HSEsol gives RbAuCl3 (C2/m) a formation enthalpy of -1.11 eV per atom.